Computed values

DFT (LDA) run on TaHfC2 (space group R-3m) finished: electronic DOS in a window of about ±0.2 eV centered on the Fermi energy = 0.272 states/eV per atom, mean Fermi speed = 7.522 10⁵ m/s
PBE+SOC run on L12 PdCu3 (space group Pm-3m), on the lattice of AuCu3 finished: electronic DOS in a window of about ±0.2 eV centered on the Fermi energy = 0.370 states/eV per atom
r2SCAN+rVV10 run on Ge₂SiC (space group P-4m2), -1.5% biaxial strain parallel to (001) finished: electronic DOS in a window of about ±0.2 eV centered on the Fermi energy = 0.048 states/eV per atom, energy difference ΔE with respect to the unstrained lattice = 5.370 meV atom⁻¹, average in-plane stress (tensile positive) = -3.559 GPa
DFT-PBEsol run on L12 NbIr₃ finished: electronic DOS in a window of about ±0.2 eV centered on the Fermi energy = 0.389 states/eV per atom, mean Fermi speed = 6.103 10⁵ m/s, shear modulus (VRH average) = 221.8 GPa, Young's modulus (Voigt–Reuss–Hill average) = 549.2 GPa, c11 = 569.5 GPa, c12 = 238.8 GPa
DFT-PBEsol run on NbMo₂CN₂ (space group P-6m2) finished: electronic DOS in a window of about ±0.2 eV centered on the Fermi energy = 0.292 states/eV per atom, shear modulus (VRH average) = 244.6 GPa, Young's modulus (Voigt–Reuss–Hill average) = 600.1 GPa, c11 = 670.2 GPa, c12 = 190.0 GPa, c13 = 186.2 GPa
DFT (LDA) run on NbTiMo2 (space group Cmmm), on the lattice of NbWMo2 finished: electronic DOS in a window of about ±0.2 eV centered on the Fermi energy = 1.080 states/eV per atom, mean Fermi speed = 4.023 10⁵ m/s
PBEsol+SOC run on Zr₂TaC₃ (space group P-3m1) finished: electronic DOS in a window of about ±0.2 eV centered on the Fermi energy = 0.255 states/eV per atom
DFT (r2SCAN) run on NaCl-type scandium arsenide, +2% biaxial strain parallel to (001) finished: electronic DOS in a window of about ±0.2 eV centered on the Fermi energy = 0.106 states/eV per atom, free-carrier plasma energy averaged over all directions = 2.401 eV, ωp (basal plane) = 2.349 eV, Drude plasma energy ħω_p along the c axis = 2.503 eV, product of resistivity and electron mean free path, averaged over directions = 58.46 10⁻¹⁶ Ω m², basal-plane ρλ = 60.70 10⁻¹⁶ Ω m²
DFT (LDA) run on cobalt aluminide (CoAl) (space group Pm-3m), with the lattice vectors of IrAl finished: electronic DOS in a window of about ±0.2 eV centered on the Fermi energy = 0.727 states/eV per atom, mean Fermi speed = 2.639 10⁵ m/s, maximum atom-resolved spin moment = 0.000 μB
DFT (r2SCAN) run on rock-salt hafnium monocarbide, -1% biaxial strain parallel to (001) finished: electronic DOS in a window of about ±0.2 eV centered on the Fermi energy = 0.122 states/eV per atom, energy difference ΔE with respect to the unstrained lattice = 4.647 meV atom⁻¹, average in-plane stress (tensile positive) = -6.134 GPa
RPBE run on kotulskite (palladium monotelluride) (space group P6₃/mmc), biaxially strained by +1.5% in the (0001) plane, cell otherwise fixed finished: electronic DOS in a window of about ±0.2 eV centered on the Fermi energy = 0.504 states/eV per atom, mean Fermi speed = 5.956 10⁵ m/s
LAK run on YCu (space group Pm-3m) finished: electronic DOS in a window of about ±0.2 eV centered on the Fermi energy = 0.581 states/eV per atom, mean Fermi speed = 6.122 10⁵ m/s
WC run on ScZn (space group Fd-3m), with the lattice vectors of LiZn finished: electronic DOS in a window of about ±0.2 eV centered on the Fermi energy = 1.767 states/eV per atom, mean Fermi speed = 1.973 10⁵ m/s
DFT (LDA) run on WC-type zirconium monotelluride (remark: doubtful) finished: electronic DOS in a window of about ±0.2 eV centered on the Fermi energy = 0.149 states/eV per atom
WC run on A15 triniobium tin finished: electronic DOS in a window of about ±0.2 eV centered on the Fermi energy = 1.444 states/eV per atom
revPBE run on palladium silicide (Pd₂Si) (space group Fm-3m) finished: electronic DOS in a window of about ±0.2 eV centered on the Fermi energy = 0.579 states/eV per atom, mean Fermi speed = 5.644 10⁵ m/s
PW91 run on antiperovskite MgCNi₃, -2.4% biaxial strain parallel to (001) finished: electronic DOS in a window of about ±0.2 eV centered on the Fermi energy = 0.846 states/eV per atom, energy difference ΔE with respect to the unstrained lattice = 14.99 meV atom⁻¹, average in-plane stress (tensile positive) = -9.369 GPa
DFT-PBE run on MoRuRhAl (space group P4mm) finished: electronic DOS in a window of about ±0.2 eV centered on the Fermi energy = 0.671 states/eV per atom, mean Fermi speed = 4.724 10⁵ m/s
DFT-PBEsol run on B2 AuMg finished: electronic DOS in a window of about ±0.2 eV centered on the Fermi energy = 0.275 states/eV per atom, mean Fermi speed = 13.05 10⁵ m/s, free-carrier plasma energy averaged over all directions = 8.826 eV, product of resistivity and electron mean free path, averaged over directions = 8.746 10⁻¹⁶ Ω m²
DFT-PBEsol run on full-Heusler TiRu₂Al finished: electronic DOS in a window of about ±0.2 eV centered on the Fermi energy = 0.879 states/eV per atom, mean Fermi speed = 3.428 10⁵ m/s, free-carrier plasma energy averaged over all directions = 4.923 eV, product of resistivity and electron mean free path, averaged over directions = 8.028 10⁻¹⁶ Ω m²
DFT-PBE run on fluorite-type PtGa₂ finished: electronic DOS in a window of about ±0.2 eV centered on the Fermi energy = 0.417 states/eV per atom, mean Fermi speed = 9.791 10⁵ m/s
DFT-PBEsol run on 3C-elemental silver, -1.5% biaxial strain parallel to (001) finished: electronic DOS in a window of about ±0.2 eV centered on the Fermi energy = 0.262 states/eV per atom, mean Fermi speed = 14.15 10⁵ m/s, free-carrier plasma energy averaged over all directions = 9.231 eV, ωp (basal plane) = 9.228 eV, Drude plasma energy ħω_p along the c axis = 9.237 eV, product of resistivity and electron mean free path, averaged over directions = 8.341 10⁻¹⁶ Ω m² [experiment: unstrained Ag (Fm-3m): plasma energy 9.2 eV (optical constants), plasma energy 9.01 eV, plasma energy 9 eV]
optB88-vdW run on alpha-diplatinum silicide, P = 2.5 GPa finished: electronic DOS in a window of about ±0.2 eV centered on the Fermi energy = 0.256 states/eV per atom, mean Fermi speed = 10.41 10⁵ m/s
DFT (LDA) run on AuGa (space group P213), on the lattice of PdGa (remark: doubtful) finished: electronic DOS in a window of about ±0.2 eV centered on the Fermi energy = 0.255 states/eV per atom